- YIrGe2 (Immm): DFT-r2SCAN E_form -0.88 eV per atom
- monoclinic HfO2 (P2_1/c, no. 14), interstitial Mn: r2SCAN, against HSE06's band edges donor ionization energy 1.02 eV, acceptor ionization energy 4.67 eV, ionization energy of the deepest defect level, measured from the nearer band edge 2.16 eV
- cubic Ti6AuZn (Pm-3, no. 200): DFT-r2SCAN magnetic moment per atom 0.00 μ_B/atom
- Ni3Sn (Pmmn), (001) surface, slab: large: DFT-r2SCAN meta-GGA (r2SCAN) adsorption energy for *O 0.33 eV